hydroxylated monoclinic ZrO2(-111) (4.5 bridging OH per nm²) bearing the product of O-H* + MoOF4 → O-MoOF3* + HF, reaction MoOF3* + H2 → MoHF3(OH)*, 1.33 nm² cell; r2SCAN+rVV10; Bader partial charge on the reacting Mo atom in the transition-state structure 2.74 e; Bader partial charge on the reacting O atom in the transition-state structure -0.88 e
amorphous MoO3 surface bearing 4.1 OH groups per square nanometer, a model of the native oxide on Mo metal, (1,3-cyclohexadiene)(p-cymene)ruthenium adsorbed, 1.46 nm² cell, gas at 10 Pa; transition-state theory on r2SCAN+rVV10 (remark: not checked against measurements; one patch of a glass that a learned potential made); common logarithm of the fraction of sites occupied by the intact molecule at equilibrium at 250 °C, disregarding reactions 0.0
amorphous SiO2 with 4.1 OH/nm², H2 adsorbed on a full inhibitor layer of CF3COOH (bound by CF3COOH + OH* → C2O2F3* + H2O; 3.4 per nm²), 1.45 nm² cell, gas at 10 Pa; transition-state theory on HSE06-D3(BJ)//r2SCAN+rVV10 (remark: r2SCAN+rVV10 missed its lab check on layers' densities and losses; one patch of a glass that a learned potential made; the slab has a lower form); common logarithm of the fraction of sites occupied by the intact molecule at equilibrium at 250 °C, disregarding reactions -7.3
bare Ru(10-10), MoO2Cl2 adsorbed on a full inhibitor layer of aniline (bound by aniline → C6H6N* + ½ H2; 3.3 per nm²), less one molecule per cell,, 0.92 nm² cell; optB88-vdW//r2SCAN+rVV10 (remark: not checked against measurements; its electronic state is in doubt; r2SCAN+rVV10's magnetism here may be an artefact); energy change on adsorption of the intact molecule (negative if bound) -2.19 eV